Simulation summary

r2SCAN molecular dynamics run on bare wurtzite ZnO(10-10), recoil ejection of Zn from the surface, kick 25° from the outward normal at a random open azimuth to the Zn atom, which has 3 Zn-O bonds to the surface and lies 0.34 Å below the highest atom, 1.34 nm² cell at 0 K, one trajectory after a recoil of 9.671 eV finished: normal kinetic energy of the Zn atom at 141.49 fs = 0.56 eV, normal kinetic energy of the Zn atom at 180.09 fs = 0.49 eV
harmonic transition-state theory on RPBE//rev-vdW-DF2 run on the reaction Mo((CH3)3CN)2(N(CH3)2)2(NH3)* → Mo((CH3)3CN)2(N(CH3)2)2(NH2)* + H* on Mo/N-terminated β-Mo2N(001) (remark: the program warned about an electronic state; a much lower path may exist) finished: base-10 logarithm of the forward reaction rate constant in s⁻¹ at 200 °C = -3.4, base-10 logarithm of the forward reaction rate constant in s⁻¹ at 300 °C = -0.3, base-10 logarithm of the forward reaction rate constant in s⁻¹ at 400 °C = 1.9
r2SCAN meta-GGA run on Ni2Al3 (P-3m1, No. 164), vanadium diffusion by exchange with a vacancy, on Ni's site, paired with a vacancy of Ni finished: QTAIM charge of V in the ground-state configuration = 0.14 e, μ(V) in the lowest-energy state = 1.88 μ_B, defect relaxation volume in the ground state = 4.3 Å³, nearest vanadium-aluminum separation in the lowest-energy state = 2.54 angstrom, nearest vanadium-nickel separation in the lowest-energy state = 2.76 angstrom
transition-state theory on rev-vdW-DF2//r2SCAN+rVV10 run on clean monoclinic ZrO2 (-111) surface, reaction TiCl4 → TiCl3* + Cl* (dissociative adsorption), 1.33 nm² cell (remark: r2SCAN+rVV10 missed its lab check on barriers) finished: log10 of the rate constant (s⁻¹) for reaction from the adsorbed state at 100 °C = 7.5, log10 of the rate constant (s⁻¹) for reaction from the adsorbed state at 200 °C = 8.5, log10 of the rate constant (s⁻¹) for reaction from the adsorbed state at 300 °C = 9.2, log10 of the rate constant (s⁻¹) for reaction from the adsorbed state at 400 °C = 9.6